Computed values

| Crystal | Case | Method | Remark | Isotropic HFCC of ²⁹Si [MHz] | ²⁹Si dipolar hyperfine coupling T (A∥ = a_iso + 2T) [MHz] |
|---|---|---|---|---|---|
| zinc blende GeSi | Cd-for-Si substitution (Cd_Si), an ordered alloy, charge 0, spin 1, about C3v symmetry, nucleus: Si with 4 Ge at 2.38 to 2.41 Å, 2.38 Å from the atom with the most spin, mean of 6 alike | HSE06 hybrid DFT | the ground state is unsure; probably depends on the cell's size; the isotropic part lacks core polarization | 0.04 | -2.02 |
| 3C-carborundum | Co-for-Si substitution (Co_Si), 3C polytype, charge -2, spin 3/2, about Td symmetry, nucleus: Si with 4 C at 1.82 to 1.90 Å, 3.07 Å from the atom with the most spin, mean of 12 alike | PBEsol on HSE06 geometries | the isotropic part lacks core polarization | -0.83 | -0.07 |
| zircon-type hafnium orthosilicate | Si–Al complex (Si_Hf–Al_Si), charge -2, spin 1/2, about C1 symmetry, nucleus: Si with 3 O at 1.67 to 1.77 Å, part of the defect and with the most spin | DD-PBE0 on HSE06 geometries | the isotropic part lacks core polarization | -2417 | -54.3 |
| elemental silicon-I | Cr–Au complex (Cr_i–Au_Si), charge +1, spin 1, about C3v symmetry, nucleus: Si with 3 Si at 2.35 to 2.40 Å, 1 Au at 2.49 Å and 1 Cr at 2.72 Å, 2.72 Å from the atom with the most spin, mean of 3 alike | r²SCAN on HSE06 geometries | may be spin-contaminated; the isotropic part lacks core polarization | 53.0 | 10.4 |
| beta-trisilicon tetranitride | Ti–C complex (Ti_Si–C_Si), charge -3, spin 1/2, about C1 symmetry, nucleus: Si with 4 N at 1.67 to 1.76 Å, 3.32 Å from the atom with the most spin | HSE06 hybrid DFT | the isotropic part lacks core polarization | -22.5 | -1.41 |
| α-quartz silicon dioxide | Zr–C complex (Zr_Si–C_O), charge +1, spin 1/2, about C1 symmetry, nucleus: Si with 4 O at 1.59 to 1.65 Å, 2.73 Å from the atom with the most spin | HSE06 hybrid DFT | a lower, rearranged state exists; the isotropic part lacks core polarization | -3.76 | -1.41 |